{"formula": "solid Al(C13H25N2)(C4H9)2 (C13H25N2 has SMILES CC(=CC(C)=NC(C)(C)C)[N-]C(C)(C)C, C4H9 has SMILES [CH2-]C(C)C)", "case": "molecular crystal, space group P21/c, Z = 4 in the primitive cell", "xc": "r2SCAN-D4//rev-vdW-DF2", "remark": "the same calculation in rev-vdW-DF2 missed its lab check on differences between like compounds", "static sublimation energy without vibrational contributions [kJ mol⁻¹]": 118.0, "ΔH_sub(298 K) estimated as ΔE_static − 2RT [kJ mol⁻¹]": 113.1, "D4 dispersion correction to the static sublimation energy [kJ mol⁻¹]": 83.7}
{"formula": "solid C12H24B3N3 (SMILES C1CCN2B(C1)N1CCCCB1N1CCCCB21)", "case": "molecular crystal, space group C2/c, 4 formula units per primitive cell, an ordered model of a disordered crystal", "xc": "r2SCAN-D4//rev-vdW-DF2", "remark": "the same calculation in rev-vdW-DF2 missed its lab check on differences between like compounds", "static sublimation energy without vibrational contributions [kJ mol⁻¹]": 108.6, "ΔH_sub(298 K) estimated as ΔE_static − 2RT [kJ mol⁻¹]": 103.6, "D4 dispersion correction to the static sublimation energy [kJ mol⁻¹]": 77.3}
{"formula": "solid Y(thd)3(bipy)", "case": "hypothetical molecular crystal, P1̄, primitive cell containing 2 f.u., structure prototype: the Dy analog", "xc": "PBE0-D4//rev-vdW-DF2", "remark": "the same calculation in rev-vdW-DF2 missed its lab check on differences between like compounds", "static sublimation energy without vibrational contributions [kJ mol⁻¹]": 174.1, "enthalpy of sublimation at 298 K [kJ mol⁻¹]": 169.8, "D4 dispersion correction to the static sublimation energy [kJ mol⁻¹]": 219.2}
{"formula": "solid Co(C7H9N)2(hfac)2 (C7H9N has SMILES CCc1ccncc1)", "case": "P21/c molecular crystal, primitive cell of 2 formula units, disorder represented by an ordered model", "xc": "r2SCAN-D4//rev-vdW-DF2", "remark": "the same calculation in rev-vdW-DF2 missed its lab check on differences between like compounds", "static sublimation energy without vibrational contributions [kJ mol⁻¹]": 157.9, "ΔH_sub(298 K) estimated as ΔE_static − 2RT [kJ mol⁻¹]": 153.0, "D4 dispersion correction to the static sublimation energy [kJ mol⁻¹]": 100.4}
{"formula": "solid Yb(hmds)2(tmeda)", "case": "molecular crystal, space group C2/c, 2 formula units per primitive cell", "xc": "rev-vdW-DF2", "remark": "this method missed its lab check on differences between like compounds; this functional's sublimation energies depend on the pseudopotentials", "static sublimation energy without vibrational contributions [kJ mol⁻¹]": 160.0, "ΔH_sub(298 K) estimated as ΔE_static − 2RT [kJ mol⁻¹]": 155.1, "E_coh (relative to isolated molecules at the in-crystal geometry) [kJ mol⁻¹]": 168.3, "molecular relaxation energy (gas-phase minimum minus isolated molecule at its crystal geometry) [kJ mol⁻¹]": -8.3}
{"formula": "solid Os(cod)(acac)2", "case": "hypothetical molecular crystal, P21/c, primitive cell containing 4 f.u., structure prototype: the Ru analog", "xc": "rev-vdW-DF2", "remark": "this method missed its lab check on differences between like compounds; this functional's sublimation energies depend on the pseudopotentials", "static sublimation energy without vibrational contributions [kJ mol⁻¹]": 129.8, "ΔH_sub(298 K) estimated as ΔE_static − 2RT [kJ mol⁻¹]": 124.8, "E_coh (relative to isolated molecules at the in-crystal geometry) [kJ mol⁻¹]": 135.6, "molecular relaxation energy (gas-phase minimum minus isolated molecule at its crystal geometry) [kJ mol⁻¹]": -5.8}
{"formula": "solid Fe(C10H14O2)(CO)3 (C10H14O2 has SMILES CC(=O)OC1=CC(C)(C)CC=C1)", "case": "molecular crystal, space group P1̄, Z = 2 in the primitive cell", "xc": "r2SCAN-D4//rev-vdW-DF2", "remark": "the same calculation in rev-vdW-DF2 missed its lab check on differences between like compounds", "static sublimation energy without vibrational contributions [kJ mol⁻¹]": 99.1, "enthalpy of sublimation at 298 K [kJ mol⁻¹]": 93.7, "D4 dispersion correction to the static sublimation energy [kJ mol⁻¹]": 60.5}
{"formula": "solid Re(Me)4O", "case": "molecular crystal, space group C2/c, Z = 2 in the primitive cell", "xc": "r2SCAN-D4//rev-vdW-DF2", "remark": "the same calculation in rev-vdW-DF2 missed its lab check on differences between like compounds", "static sublimation energy without vibrational contributions [kJ mol⁻¹]": 73.3, "enthalpy of sublimation at 298 K [kJ mol⁻¹]": 67.3, "D4 dispersion correction to the static sublimation energy [kJ mol⁻¹]": 39.1}
{"formula": "solid Dy(C5Me5)2(allyl)", "case": "molecular crystal, space group I4̄, Z = 4 in the primitive cell", "xc": "r2SCAN+rVV10//rev-vdW-DF2", "remark": "the same calculation in rev-vdW-DF2 missed its lab check on differences between like compounds", "static sublimation energy without vibrational contributions [kJ mol⁻¹]": 134.6, "ΔH_sub(298 K) estimated as ΔE_static − 2RT [kJ mol⁻¹]": 129.7}
{"formula": "the sublimation 1/2 Zr2(C8H20N2Si)4(s) → ZrC16H40N4Si2(g) (C8H20N2Si has SMILES CC(C)[N-][Si](C)(C)[N-]C(C)C)", "case": "molecular crystal, space group P21/c, 4 formula units per primitive cell", "xc": "r2SCAN+rVV10//rev-vdW-DF2", "remark": "the same calculation in rev-vdW-DF2 missed its lab check on differences between like compounds", "static sublimation energy without vibrational contributions [kJ mol⁻¹]": 192.7, "ΔH_sub(298 K) estimated as ΔE_static − 2RT [kJ mol⁻¹]": 187.8}
{"formula": "solid Fe(C11H11ClSi) (C11H11ClSi has SMILES C[Si](Cl)(c1ccc[cH-]1)c1ccc[cH-]1)", "case": "molecular crystal, sp. gr. Cc, 2 formula units per primitive cell (half the conventional C-centred cell)", "xc": "r2SCAN-D4//rev-vdW-DF2", "remark": "the same calculation in rev-vdW-DF2 missed its lab check on differences between like compounds", "static sublimation energy without vibrational contributions [kJ mol⁻¹]": 89.2, "enthalpy of sublimation at 298 K [kJ mol⁻¹]": 84.3, "D4 dispersion correction to the static sublimation energy [kJ mol⁻¹]": 56.1}
{"formula": "solid Os(C10H14)(acac)2 (C10H14 has SMILES CC1=CCC2C=CCC1C2)", "case": "hypothetical molecular crystal, P21/c, primitive cell containing 4 f.u., structure prototype: the Ru analog", "xc": "r2SCAN-D4//rev-vdW-DF2", "remark": "the same calculation in rev-vdW-DF2 missed its lab check on differences between like compounds", "static sublimation energy without vibrational contributions [kJ mol⁻¹]": 120.6, "ΔH_sub(298 K) estimated as ΔE_static − 2RT [kJ mol⁻¹]": 115.6, "D4 dispersion correction to the static sublimation energy [kJ mol⁻¹]": 84.6}